PbSc2S4 (R-3m) / sX-LDA / calculated minimum direct band gap 2.191 eV
GeSi2 (Imma), -3% biaxial strain in the (001) plane / DFT-HSE06 / calculated minimum direct band gap 1.542 eV